DFT results

Ba2OI2 (Ibam, no. 72) was studied in HSE06, where its calculated minimum direct band gap equals 4.44 eV, its calculated energy gap including spin-orbit interaction equals 3.94 eV, its density equals 4.93 g/cm^3 and its E_hull (compound itself excluded from the hull) equals -37 meV/atom.

The (21-30) surface of yuanjiangite (AuSn) was studied in r²SCAN, where its vacuum work function equals 4.38 eV.

τ-MnAl was studied in r²SCAN, where its maximum atomic magnetic moment μ_max equals 3.17 μB, its saturation magnetic polarisation J_s equals 0.00 T, its absolute spin polarisation at the Fermi level equals 0.00 % and its ferromagnetic stabilization energy relative to the lowest competing magnetic order equals -47 meV per magnetic atom. Experiment gives MnAl (L1_0, P4/mmm) a saturation magnetisation of 0.704 T (298 K). Experiment gives MnAl (τ, P4/mmm) an ordered moment of 1.94 μB (for Mn).

BiZn2VO6 (P-1) was studied in r²SCAN, where its depth of the hole polaron level equals 1.29 eV and its self-trapped hole (STH) binding energy equals 0.449 eV.

Within r²SCAN, Y2ZrN3 (P-3m1, no. 164) is found to have a relative area of the {0001} form in the equilibrium morphology of 0.0 %.

Within r²SCAN+U, a ZrV2O7(100) slab (Pa-3, no. 205) (on: anion) is found to have an E_ads(H) on an anion of -0.34 eV.

NiMn2S4 (Fd-3m, no. 227) was studied in r²SCAN, where its mean atomic volume equals 16.9 Å³/atom.

a CaPd4P3(112) slab (P4/mmm, no. 123) was studied in the study of adsorption in HSE06 (starting from r²SCAN's structures), where its E_ads(O) from HSE06 equals 0.27 eV.

Within HSE06, GaTa3O9 (Pmma, no. 51) is found to have a smallest vertical energy difference, up to 5 eV, between the electron band and the next band near the conduction band edge in HSE06 of 0.07 eV.

LuCo2 (P6_3/mmc, no. 194) was studied in r²SCAN, where its compression modulus equals 125 GPa.

Al4GeC4 (P63mc) was studied in r²SCAN, without spin-orbit coupling, at 300 K, where its electron DOS mass equals 0.69 m_0 and its hole density-of-states effective mass equals 4.13 m_0.

A neutral O vacancy in TlSmW2O8 (C2/c) (O-rich) was studied in r²SCAN, where its E_form equals 5.40 eV.